DFT results

1. cubic WMnFeGa (space group P-43m): r2SCAN (remark: doubtful) energy difference ΔE with respect to the F-43m ordered configuration 47.69 meV/atom